Simulation summary

HSE06 predicts that Pb3GeS3Se (space group Pmmm) has a softest optical mode frequency at q = 0 (negative if unstable) of -155.4 cm-1.

N12 gives ZrHfZn (space group I4mm) a softest optical mode frequency at q = 0 (negative if unstable) of 139.1 cm-1.

GAM predicts that MgZn3O4 (space group P-43m) has a softest optical mode frequency at q = 0 (negative if unstable) of 152.2 cm-1.

GGA-PBEsol gives In2AlAs2Bi (space group Cm) (using the In2AlAs2Sb cell parameters) a softest optical mode frequency at q = 0 (negative if unstable) of 25.96 cm-1.

PET-OMat-S (machine-learned potential) gives Hf3Pt2Au (space group P4/mmm) a softest optical mode frequency at q = 0 (negative if unstable) of 37.07 cm-1.

GGA-PBEsol predicts that TiGaN2 (space group R3m) has a softest optical mode frequency at q = 0 (negative if unstable) of 89.73 cm-1.

PET-MAD-S 1.6+D3(BJ) (machine-learned potential) predicts that SrNbOsGa (space group F-43m) has a softest optical mode frequency at q = 0 (negative if unstable) of 129.0 cm-1.

PET-MAD-S 1.6 (machine-learned potential) predicts that HgZn3TeSe3 (space group Pm) has a softest optical mode frequency at q = 0 (negative if unstable) of 29.45 cm-1.

rVV10 gives ZrSn2Se6 (space group C2/m) a softest optical mode frequency at q = 0 (negative if unstable) of 20.24 cm-1.

PBEsol+SOC predicts that LaAlBr6 (space group Fm-3m) has a softest optical mode frequency at q = 0 (negative if unstable) of -31.10 cm-1.

GGA-PBEsol gives Hf6Al3CN2 (space group C2/m) a softest optical mode frequency at q = 0 (negative if unstable) of 109.1 cm-1.

PET-OMat-S (machine-learned potential) predicts that Ag2Rh5 (space group I4/mmm) (+3% uniaxial strain along [001]) has a softest optical mode frequency at q = 0 (negative if unstable) of 56.65 cm-1.

GGA-PBEsol predicts that Rb2Mg2PAs (space group P4mm) has a softest optical mode frequency at q = 0 (negative if unstable) of 71.35 cm-1, a one-third of the trace of the high-frequency dielectric tensor of 6.634 and a n∞ (orientational average) of 2.576.

PET-OMAD-S (machine-learned potential) predicts that Ta3Nb4 (space group I4/mmm) (-2.4% biaxial strain in the (001) plane, other dimensions held) has a softest optical mode frequency at q = 0 (negative if unstable) of 42.12 cm-1.

HSE06 gives BaAl2PbO6 (space group R-3) a softest optical mode frequency at q = 0 (negative if unstable) of 69.68 cm-1.

GGA-PBEsol gives Cu3Au-type MnNi3 ((001) in-plane biaxial strain of +0.8%) a softest optical mode frequency at q = 0 (negative if unstable) of 215.2 cm-1.

GGA-PBEsol predicts that NiIn2 (space group Fm-3m) (+2% biaxial strain in (001), no Poisson relaxation) has a softest optical mode frequency at q = 0 (negative if unstable) of 126.6 cm-1.

PBEsol+U gives ZnCdO2 (space group P4/mmm) a softest optical mode frequency at q = 0 (negative if unstable) of -169.7 cm-1.

MACE-MPA-0 (machine-learned potential) predicts that bridgmanite (MgSiO3) (space group Pnma) has a softest optical mode frequency at q = 0 (negative if unstable) of 146.1 cm-1.

MACE-MPA-0 (machine-learned potential) predicts that Ga3BP4 (space group R3m) has a softest optical mode frequency at q = 0 (negative if unstable) of 65.58 cm-1.

MACE-MPA-0 (machine-learned potential) predicts that Al2In2N2PAs (space group Pmm2) (remark: doubtful: it relaxed to a cell whose proportions differ from the given one's by over 8%) has a softest optical mode frequency at q = 0 (negative if unstable) of 66.80 cm-1.

optPBE-vdW predicts that Ga3AlAs2Sb2 (space group P3m1) ((11-20) in-plane biaxial strain of -2%) has a softest optical mode frequency at q = 0 (negative if unstable) of 32.84 cm-1.

r²SCAN gives Pd7Tl (space group I4/mmm) a softest optical mode frequency at q = 0 (negative if unstable) of 79.82 cm-1.

r²SCAN predicts that Pd3CuAg2O6 (space group P2/m) has a softest optical mode frequency at q = 0 (negative if unstable) of 86.13 cm-1.

r²SCAN gives Sr2Hf3S8 (space group C2/m) (at 4 GPa) a softest optical mode frequency at q = 0 (negative if unstable) of 61.40 cm-1, a one-third of the trace of the high-frequency dielectric tensor of 5.954 and a n∞ (orientational average) of 2.440.

GGA-PBEsol predicts that In5C3N (space group P63mc) has a softest optical mode frequency at q = 0 (negative if unstable) of 31.42 cm-1.

r²SCAN predicts that MgCd2ZnSTe3 (space group Amm2) has a softest optical mode frequency at q = 0 (negative if unstable) of 31.19 cm-1.

GGA-PBEsol predicts that SnSi5C6 (space group P-4m2) has a softest optical mode frequency at q = 0 (negative if unstable) of 126.5 cm-1.

PET-OMAD-S (machine-learned potential) predicts that Zr2Ta2SiGe (space group Imma) ((001) in-plane biaxial strain of +2%) has a softest optical mode frequency at q = 0 (negative if unstable) of 53.10 cm-1.

GGA-PBEsol gives Pd2NiRu5 (space group I4/mmm) a softest optical mode frequency at q = 0 (negative if unstable) of 92.25 cm-1.

PBE0 gives Zn3V2O8 (space group P-1) a softest optical mode frequency at q = 0 (negative if unstable) of 72.91 cm-1.

GGA-PBEsol gives CdZn3S4 (space group P-4m2) a softest optical mode frequency at q = 0 (negative if unstable) of 55.34 cm-1, a one-third of the trace of the high-frequency dielectric tensor of 6.201, a n∞ (orientational average) of 2.490 and a refractive index difference ne − no of 0.014.